Simulation summary

Formula  System  Functional  d_avg of the bonds involved in the stretching mode [Å]
OH-terminated α-cristobalite SiO2(101) with 4.9 single Si-OH groups per nm²  band of the Si-O stretch of OH bonded to Si (mixed with the motion of the slab's own bonds; the lower in wavenumber of 2 such; one mode per cell) at the reacting site before the step O-HfI3* + H2O → O-HfI2(OH)* + HI (earlier: HfI4 binds at O-H and loses I as HI), slab model with a cell area of 1.6 nm²  rev-vdW-DF2  1.648